First-principles data

Crystal; Symmetry; Method; Result
MgHfO3; R-3; AM05; "Hill-averaged shear modulus GH 78.66 GPa; Hill-averaged Young's modulus 202.0 GPa; elastic constant C11 300.7 GPa; elastic constant C12 136.4 GPa; elastic constant C13 80.35 GPa"
SrCaMgPAs; Cmc21; MACE-MPA-0 (machine-learned potential); "Hill-averaged shear modulus GH 29.59 GPa; Hill-averaged Young's modulus 73.24 GPa; ν_VRH 0.238; polycrystalline longitudinal sound velocity 5.092 km/s; transverse acoustic velocity vT in polycrystalline form 2.987 km/s; Debye temperature from elastic constants 333.5 K"
LiVSe3; Cm; PET-MAD-S 1.6 (machine-learned potential); "Hill-averaged shear modulus GH 6.38 GPa; Hill-averaged Young's modulus 17.04 GPa; ν_VRH 0.336; polycrystalline longitudinal sound velocity 2.611 km/s; transverse acoustic velocity vT in polycrystalline form 1.298 km/s; Debye temperature from elastic constants 146.7 K"
KTlPdClBr3; Pm; MACE-MPA-0 (machine-learned potential); "Hill-averaged shear modulus GH 4.84 GPa; Hill-averaged Young's modulus 12.33 GPa; maximum phonon frequency at Γ (simulation cell) 285.5 cm^-1; ΔH_mix relative to Tl2PdClBr3 (Amm2) and K2PdClBr3 (Amm2) -0.564 meV per atom; ν_VRH 0.273; polycrystalline longitudinal sound velocity 1.956 km/s"
Ru4Ni3PdP4; P-43m; HSE06 hybrid DFT; "Hill-averaged shear modulus GH 102.3 GPa; Hill-averaged Young's modulus 269.8 GPa; maximum phonon frequency at Γ (simulation cell) 465.4 cm^-1; ΔH_mix relative to RuPdP (F-43m) and RuNiP (F-43m) 16.09 meV per atom; ν_VRH 0.319; polycrystalline longitudinal sound velocity 6.659 km/s"
Ta4AlGa; I422; PET-MAD-S 1.6 (machine-learned potential); "Hill-averaged shear modulus GH 87.29 GPa; Hill-averaged Young's modulus 223.4 GPa; elastic constant C11 266.1 GPa; elastic constant C12 147.4 GPa; elastic constant C13 102.2 GPa; elastic constant C33 288.6 GPa"
Mg2SCl2; R-3m; PET-OMat-S+D3(BJ) (machine-learned potential); "Hill-averaged shear modulus GH 21.75 GPa; Hill-averaged Young's modulus 54.00 GPa; elastic constant C11 97.18 GPa; elastic constant C12 23.48 GPa; elastic constant C13 13.23 GPa; elastic constant C33 44.48 GPa"
Hf2Zr2N3; I4/mmm; MACE-MPA-0 (machine-learned potential); "Hill-averaged shear modulus GH 114.4 GPa; Hill-averaged Young's modulus 292.6 GPa; elastic constant C11 431.6 GPa; elastic constant C12 143.5 GPa; elastic constant C13 129.9 GPa; elastic constant C33 330.3 GPa"
Ta4Mo3Pt; Pmmm; MACE-MPA-0 (machine-learned potential); "Hill-averaged shear modulus GH 90.09 GPa; Hill-averaged Young's modulus 242.3 GPa; maximum phonon frequency at Γ (simulation cell) 223.4 cm^-1; ν_VRH 0.345; polycrystalline longitudinal sound velocity 5.058 km/s; transverse acoustic velocity vT in polycrystalline form 2.463 km/s"
CaSnSe2; R-3m; PET-OMAD-S (machine-learned potential); "Hill-averaged shear modulus GH 28.40 GPa; Hill-averaged Young's modulus 71.92 GPa; elastic constant C11 83.61 GPa; elastic constant C12 26.74 GPa; elastic constant C13 40.27 GPa; elastic constant C33 80.51 GPa"
EuY2O4I; P4/mmm; r2SCAN meta-GGA; "Hill-averaged shear modulus GH 22.95 GPa; Hill-averaged Young's modulus 61.62 GPa; elastic constant C11 182.7 GPa; elastic constant C12 61.04 GPa; elastic constant C13 20.56 GPa; elastic constant C33 80.41 GPa"
Na2SnF6; P-31m; PET-MAD-S 1.6 (machine-learned potential); "Hill-averaged shear modulus GH 25.03 GPa; Hill-averaged Young's modulus 64.24 GPa; elastic constant C11 71.10 GPa; elastic constant C12 30.13 GPa; elastic constant C13 41.90 GPa; elastic constant C33 78.77 GPa"